DFT results

* the reaction BH3* → BH2* + H* on Rh(211) precovered with 1.7 hfac per nm², 1.78 nm² cell, hfac: hexafluoroacetylacetonate: harmonic transition-state theory on optB88-vdW//rev-vdW-DF2 (remark: the same calculation in rev-vdW-DF2 missed its lab check on clean surfaces' barriers; the layer has a lower arrangement that the search missed; the search may have missed a lower arrangement of the layer; any barrier to entering the layer is left out) common logarithm of the reaction probability per surface collision from the gas phase at 300 °C, layer blocking not included 0.0
* *H2O → *OH + *H on N(CH3)2*-precovered Mo(321), 3.6 N(CH3)2* nm⁻², lateral cell area: 1.11 nm²: harmonic transition-state theory on r²SCAN+rVV10//rev-vdW-DF2 (remark: the same calculation in rev-vdW-DF2 missed its lab check on clean surfaces' barriers; any barrier to entering the layer is left out) common logarithm of the reaction probability per surface collision from the gas phase at 300 °C, layer blocking not included -0.1
* reaction Ru(cod)(CO)3* → Ru(cyclo[CCH2CH2CHCHCH2CH2CH])(CO)3* + H* on Ru(0001) precovered with 7.5 O per nm², 1.59 nm² cell, cod: 1,5-cyclooctadiene: harmonic transition-state theory on optB88-vdW//rev-vdW-DF2 (remark: the same calculation in rev-vdW-DF2 missed its lab check on clean surfaces' barriers; may be too fast, as any rise to the separated fragments isn't counted) common logarithm of the reaction probability per surface collision from the gas phase at 300 °C, layer blocking not included 0.0
* the reaction Ir(MeCp)(chd)* → Ir(cyclo[C(CH2)CHCHCHCH])(chd)* + H* on Ir(211) precovered with 7.7 CO per nm², 1.82 nm² cell, chd: 1,3-cyclohexadiene: harmonic transition-state theory on optB88-vdW//rev-vdW-DF2 (remark: the same calculation in rev-vdW-DF2 missed its lab check on clean surfaces' barriers; any barrier to entering the layer is left out; may be too fast, as any rise to the separated fragments isn't counted) common logarithm of the reaction probability per surface collision from the gas phase at 300 °C, layer blocking not included -0.1